{"formula": "K2Li2UTe4", "sg": "C2/m", "xc": "r2SCAN+rVV10", "mean Bader charge on potassium atoms [e]": 0.81, "mean Bader charge on lithium atoms [e]": 0.87, "mean Bader charge on uranium atoms [e]": 1.80, "mean Bader charge on tellurium atoms [e]": -1.29}
{"formula": "Mo2CoRh", "sg": "Pmmm", "xc": "DFT-r2SCAN", "mean Bader charge on molybdenum atoms [e]": 0.53, "mean Bader charge on cobalt atoms [e]": -0.26, "mean Bader charge on rhodium atoms [e]": -0.80}
{"formula": "Ba2ZnF6", "sg": "I4/mmm", "xc": "DFT-r2SCAN", "mean Bader charge on barium atoms [e]": 1.73, "mean Bader charge on zinc atoms [e]": 1.49, "mean Bader charge on fluorine atoms [e]": -0.82}
{"formula": "HfTiTa2B4", "sg": "Pmm2", "xc": "DFT-r2SCAN", "mean Bader charge on hafnium atoms [e]": 1.30, "mean Bader charge on titanium atoms [e]": 1.25, "mean Bader charge on tantalum atoms [e]": 1.16, "mean Bader charge on boron atoms [e]": -1.22}
{"formula": "BiB3O6", "sg": "Pca2_1", "xc": "DFT-r2SCAN", "mean Bader charge on bismuth atoms [e]": 2.09, "mean Bader charge on boron atoms [e]": 2.44, "mean Bader charge on oxygen atoms [e]": -1.57}
{"formula": "CaPdAgSn", "sg": "F-43m", "xc": "DFT-r2SCAN", "mean Bader charge on calcium atoms [e]": 1.35, "mean Bader charge on palladium atoms [e]": -0.82, "mean Bader charge on silver atoms [e]": -0.43, "mean Bader charge on tin atoms [e]": -0.11}
{"formula": "SrNiAl9", "sg": "P63/mmc", "xc": "DFT-r2SCAN", "mean Bader charge on strontium atoms [e]": 1.31, "mean Bader charge on nickel atoms [e]": -4.26, "mean Bader charge on aluminum atoms [e]": 0.33}
{"formula": "Sr2Au3InAl4", "sg": "P-4m2", "xc": "DFT-r2SCAN", "mean Bader charge on strontium atoms [e]": 1.39, "mean Bader charge on gold atoms [e]": -2.46, "mean Bader charge on indium atoms [e]": -0.63, "mean Bader charge on aluminum atoms [e]": 1.31}
{"formula": "K3ScS3", "sg": "C2/m", "xc": "r2SCAN+rVV10", "mean Bader charge on potassium atoms [e]": 0.81, "mean Bader charge on scandium atoms [e]": 1.78, "mean Bader charge on sulfur atoms [e]": -1.41}
{"formula": "Ce2Br5", "sg": "P2_1/m", "xc": "r2SCAN+U", "mean Bader charge on cerium atoms [e]": 1.77, "mean Bader charge on bromine atoms [e]": -0.71}
{"formula": "Mg2Pd5Cu", "sg": "Pbam", "xc": "DFT-r2SCAN", "mean Bader charge on magnesium atoms [e]": 1.61, "mean Bader charge on palladium atoms [e]": -0.67, "mean Bader charge on copper atoms [e]": 0.12}
{"formula": "AgInGa", "sg": "Pmmm", "xc": "DFT-r2SCAN", "mean Bader charge on silver atoms [e]": -0.33, "mean Bader charge on indium atoms [e]": 0.21, "mean Bader charge on gallium atoms [e]": 0.12}
{"formula": "Co3Ni12Rh", "sg": "P4/mmm", "xc": "DFT-r2SCAN", "mean Bader charge on cobalt atoms [e]": 0.23, "mean Bader charge on nickel atoms [e]": -0.03, "mean Bader charge on rhodium atoms [e]": -0.33}
{"formula": "C9H12N6OS", "sg": "P-1", "xc": "r2SCAN+rVV10", "mean Bader charge on carbon atoms [e]": 0.69, "mean Bader charge on hydrogen atoms [e]": 0.24, "mean Bader charge on oxygen atoms [e]": -1.27, "mean Bader charge on nitrogen atoms [e]": -1.30, "mean Bader charge on sulfur atoms [e]": 0.07}
{"formula": "Sr2NiIn2", "sg": "C2/m", "xc": "DFT-r2SCAN", "mean Bader charge on strontium atoms [e]": 1.30, "mean Bader charge on nickel atoms [e]": -0.88, "mean Bader charge on indium atoms [e]": -0.86}
{"formula": "LaNiO2(O2)", "sg": "P-1", "xc": "r2SCAN+U", "mean Bader charge on lanthanum atoms [e]": 2.22, "mean Bader charge on nickel atoms [e]": 1.39, "mean Bader charge on oxygen atoms [e]": -0.90}
{"formula": "C19H12Cl2N2O4", "sg": "P-1", "xc": "r2SCAN+rVV10", "mean Bader charge on carbon atoms [e]": 0.17, "mean Bader charge on hydrogen atoms [e]": 0.14, "mean Bader charge on oxygen atoms [e]": -0.86, "mean Bader charge on nitrogen atoms [e]": -0.51, "mean Bader charge on chlorine atoms [e]": -0.24}
{"formula": "Zr2In3", "sg": "Fdd2", "xc": "DFT-r2SCAN", "mean Bader charge on zirconium atoms [e]": 1.13, "mean Bader charge on indium atoms [e]": -0.75}
{"formula": "PtAlCrO6", "sg": "P42nm", "xc": "DFT-r2SCAN", "mean Bader charge on platinum atoms [e]": 1.84, "mean Bader charge on aluminum atoms [e]": 2.60, "mean Bader charge on chromium atoms [e]": 2.14, "mean Bader charge on oxygen atoms [e]": -1.10}
{"formula": "CuAuZn2", "sg": "I-4m2", "xc": "DFT-r2SCAN", "mean Bader charge on copper atoms [e]": 0.04, "mean Bader charge on gold atoms [e]": -0.83, "mean Bader charge on zinc atoms [e]": 0.39}
{"formula": "C5H9N9", "sg": "P21/m", "xc": "r2SCAN+rVV10", "mean Bader charge on carbon atoms [e]": 0.79, "mean Bader charge on hydrogen atoms [e]": 0.09, "mean Bader charge on nitrogen atoms [e]": -0.53}
{"formula": "Sr6YFe(BO3)6", "sg": "R-3", "xc": "r2SCAN+U", "mean Bader charge on strontium atoms [e]": 1.66, "mean Bader charge on yttrium atoms [e]": 2.29, "mean Bader charge on iron atoms [e]": 1.98, "mean Bader charge on boron atoms [e]": 2.39, "mean Bader charge on oxygen atoms [e]": -1.59}
{"formula": "KCuSe", "sg": "Cmcm", "xc": "r2SCAN+rVV10", "mean Bader charge on potassium atoms [e]": 0.81, "mean Bader charge on copper atoms [e]": 0.15, "mean Bader charge on selenium atoms [e]": -0.96}
{"formula": "V4GaAl3", "sg": "C2/m", "xc": "DFT-r2SCAN", "mean Bader charge on vanadium atoms [e]": 0.34, "mean Bader charge on gallium atoms [e]": -1.19, "mean Bader charge on aluminum atoms [e]": -0.06}